DFT results

According to rev-vdW-DF2, AuO<sub>2</sub> (No. 69) has a volume of 16.5 Å³ per atom.
At the SevenNet-l3i5 (machine-learned potential) level, L10 AuAg (No. 123) shows a volume of 18.0 Å³ per atom.
At the MACE-MPA-0 (machine-learned potential) level, TiNbNi<sub>4</sub> (No. 216) shows a volume of 12.9 Å³ per atom.
At the PET-OMAD-S (machine-learned potential) level, NbWMo<sub>2</sub> (No. 6) shows a volume of 15.9 Å³ per atom.